First-principles data

DFT-PBEsol gives Co6MoTa (No. 123) a lattice constant a of 5.042 angstrom and a cell length c of 3.558 angstrom. PBE+D3(BJ) predicts that Ga3InSe2S2 (No. 156) has a lattice constant a of 3.752 angstrom and a cell length c of 15.79 angstrom. DFT-r2SCAN predicts that ordered Ge0.75Si0.25 (No. 1) has a lattice constant a of 3.966 angstrom, a unit-cell parameter b of 6.871 angstrom and a cell length c of 10.48 angstrom. rev-vdW-DF2 predicts that Pt5S7Se3 (P3m1) has a lattice constant a of 3.641 angstrom and a cell length c of 24.65 angstrom. rev-vdW-DF2 gives an antimony-for-tungsten substitution in MoWSe2Te2 (No. 156) (1 of 4 replaced) a lattice constant a of 3.475 angstrom, a cell length c of 13.54 angstrom, an average distance from the dopant site to its 6 nearest neighbors of 2.875 angstrom and a change in cell volume per atom of 3.371 %. DFT-r2SCAN predicts that ordered Si0.5Ge0.5 (No. 187) has a lattice constant a of 3.906 angstrom and a cell length c of 6.452 angstrom. r²SCAN+D3(BJ) gives Mg2H2O3 (No. 164) a lattice constant a of 3.034 angstrom and a cell length c of 7.215 angstrom. DFT-PBEsol gives a lead-for-scandium substitution in GaScYN3 (No. 156) (1 of 4 replaced) a lattice constant a of 3.264 angstrom, a cell length c of 7.775 angstrom, an average distance from the dopant site to its 6 nearest neighbors of 2.375 angstrom and a change in cell volume per atom of 3.229 %. DFT-PBE predicts that Hg substituting for Ga in GaAl3O6 (R3) (1 in 4) has a lattice constant a of 4.923 angstrom, a cell length c of 13.34 angstrom, an average distance from the dopant site to its 6 nearest neighbors of 2.254 angstrom and a change in cell volume per atom of 2.863 %. PBE+D3(BJ) predicts that an arsenic-for-sulfur substitution (next to 3 Ta) in TaNbS2Se2 (No. 156) (1 of 8 replaced) has a lattice constant a of 3.393 angstrom, a cell length c of 12.07 angstrom, an average distance from the dopant site to its 3 nearest neighbors of 2.565 angstrom and a change in cell volume per atom of -0.022 %. r²SCAN+D3(BJ) predicts that ordered Sb2S1.5Se1.5 (No. 11) has a lattice constant a of 11.35 angstrom, a unit-cell parameter b of 3.910 angstrom, a cell length c of 11.75 angstrom and an interaxial angle β in the conventional cell of 90.76 deg. DFT (LDA) predicts that ordered Cs0.25Rb0.75Au (No. 123) has a lattice constant a of 5.591 angstrom and a cell length c of 7.871 angstrom.